DFT results

## bare W(110) slab, surface W atom (bonded to H and 10 W, and to C of the adsorbate; 0.1 Å above the adsorbate-free surface's top heavy atom) beside intact adsorbed SiMe3(NHSiMe3), surface coverage 0.88 nm⁻²
PBEsol ΔSCF on r2SCAN+rVV10 geometries results
remark: its lab check passed, but had no case like this; at best metastable, as a reacted form is lower
core-level W 4f7/2 binding energy (from the Fermi level, calibrated to one measured line): 31.25 eV
core-level W 4f7/2 binding-energy shift (relative to the substrate's own line): -0.15 eV